{"formula": "single Cu adatom at an A-type step on Cu(111) with In in every other edge site", "xc": "RPBE", "remark": "the same calculation in r2SCAN+rVV10 missed its lab check on metal adatoms; the adatom is metastable, as it's lower once it enters or rearranges the surface; the added element's arrangement is assumed", "step-foot adsorption energy, E_ads = E(slab+atom) − E(slab) − E(atom) [eV]": -2.804}